Calculated properties

## amorphous Ta2O5 with 4.7 OH per nm², reaction O-H* + O-Zr(C5H5)(NMe2)2* → (O)2Zr(C5H5)(NMe2)* + HNMe2 (later ligand exchange; following O-H* + ZrCp(NMe2)3 → O-Zr(C5H5)(NMe2)2* + HNMe2; the grafted Zr is bonded to one O of the surface; one surface proton has also moved), 1.27 nm² cell
r2SCAN+rVV10 results
remark: one patch of a glass that a learned potential made; the starting surface has a lower form
ΔZPE of reaction (to separated products): -0.03 eV

## α-AlF3(01-12) decorated with a single added AlF3 unit, ligand transfer F* + GeCl4 → Cl* + GeFCl3, which hands Cl to the added Al atom (originally bonded to 5 F), cell area 1.92 nm²
r2SCAN+rVV10 results
remark: the product has a lower form
difference in zero-point vibrational energy between the separated products and the separated reactants: -0.01 eV

## amorphous Si3N4 with 4.3 NH2 and 4.3 NH per nm², etch step (*N)SiF3 + HCl(g) → *NH + SiClF3(g) (HCl breaking the last Si-N back bond; once the site has reacted with 2 HF; the site also has a dative bond to *NH2), at the Si that starts bonded to F at 1.61, F at 1.61, F at 1.63, N at 1.73 and N at 2.15 Å, whose 1.73 Å bond breaks, 1.16 nm² cell
r2SCAN+rVV10 results
remark: its edge-sharing tetrahedra may be unusually reactive; one patch of a glass that a learned potential made; one site of one small amorphous model; the surface is metastable, as it has a lower form
vibrational zero-point energy of the separated products relative to that of the separated reactants: 0.09 eV

## Cl/Si0.5Ge0.5(100)-(2×1) at a coverage of one Cl on each dimer atom, etch step (*Ge)(*Si)(*SiCl)GeCl + H(g) → (*Si)(*SiCl)GeHCl + *Ge• (H• breaking the Ge-Ge back bond), at a site with one Ge that starts bonded to Cl at 2.16, Si at 2.40, Si at 2.47 and Ge at 2.44 Å, whose 2.44 Å bond breaks, 1.22 nm² cell
r2SCAN+rVV10 results
remark: one random arrangement of the alloy
zero-point vibrational energy (ZPVE) contribution to the reaction energy from isolated reactants to product: 0.20 eV

## clean GaSb(110) surface, etch step XeF2(g) → 2 F (each on 1 Ga) + Xe (near the surface, with no covalent bond to it) (XeF2 breaking its Xe-F bond), in-plane cell area of 1.58 nm²
r2SCAN+rVV10 results
zero-point vibrational energy (ZPVE) contribution to the reaction energy from isolated reactants to product: 0.01 eV

## GaAs(110) terminated by one OH per top Ga and one H per top As, etch step *Ga + *OH + HCl(g) → *Ga-Cl + H2O(g) (HCl turning OH into H2O), cell area 1.35 nm²
r2SCAN+rVV10 results
remark: the surface is metastable, as it has a lower form
difference in zero-point vibrational energy between the separated products and the separated reactants: 0.07 eV

## amorphous La2Hf2O7, reaction La-O + HF → La-F + H-O of one molecule with one La-O bond, at one 2.58 Å bond picked as typical, with the attacked La bonded to 9 O, and the leaving O to 2 Hf and 2 La at angles of 92°, 98° and 140° to the bond
r2SCAN+rVV10 results
remark: a learned potential made the glass; other bonds change too; the molecule falls apart with no barrier; the attacked bond doesn't fully break
ZPE correction to the reaction energy (from the gas-phase molecule and pristine glass): 0.10 eV

## fluorinated bixbyite Y2O3(111) with 9.3 F/nm², etch step HBr(g) → Br (on 1 Y) + H (on 1 O) (HBr splitting its H-Br bond, starting over Y and O), cell area 1.94 nm²
r2SCAN+rVV10 results
remark: the surface has many forms, and lower ones may exist
change in zero-point energy from the separated reactants to the product: 0.15 eV

## Br-terminated Ge(100)-(2×1) (one Br per dimer atom), etch step (*Ge)GeBr3 + HCl(g) → *GeH + GeBr3Cl(g) (HCl breaking the last Ge-Ge back bond; once the site has reacted with 2 Br2), in-plane cell area of 1.28 nm²
r2SCAN+rVV10 results
remark: includes the strain of a crowded layer; may include the relief of strain in an etched pit; other bonds change too
vibrational zero-point energy of the separated products relative to that of the separated reactants: 0.04 eV

## amorphous InGaZnO4, reaction Zn-O + H2S → Zn-SH + H-O of one molecule with one Zn-O bond, at one 2.06 Å bond picked as typical, with the attacked Zn bonded to 5 O, and the leaving O to 1 Ga, 1 Zn and 2 In at angles of 95°, 104° and 125° to the bond
r2SCAN+rVV10 results
remark: a learned potential made the glass; other bonds change too; the molecule falls apart with no barrier; includes a lasting rearrangement of the glass
ZPE correction to the reaction energy (from the gas-phase molecule and pristine glass): 0.17 eV

## amorphous phase of Zr2Al2O7, reaction Zr-O + HCl → Zr-Cl + H-O of one molecule with one Zr-O bond, at one representative 2.17 Å Zr–O bond, attacked Zr coordinated by 8 O, leaving O by 1 Al and 2 Zr at 97° and 112° to that bond
r2SCAN+rVV10 results
remark: a learned potential made the glass; other bonds change too; the molecule splits at another bond first; the attacked bond doesn't fully break
ZPE correction to the reaction energy (from the gas-phase molecule and pristine glass): 0.20 eV

## a-SiO2 surface at a coverage of 4.1 F nm⁻², etch step (*O)SiF3 + HF(g) + NH3(g) → *OH + NH3(g) + SiF4(g) (HF breaking the last Si-O back bond, with NH3 as the proton's relay; once the site has reacted with 2 HF), Si site, reactant r(Si-F) = 1.56, 1.57, 1.57 Å and r(Si-O) = 1.60 Å, rupture of the 1.60 Å bond, A_cell = 1.45 nm²
r2SCAN+rVV10 results
remark: one patch of a glass that a learned potential made; one site of one small amorphous model; the surface is metastable, as it has a lower form
vibrational zero-point energy of the separated products relative to that of the separated reactants: 0.06 eV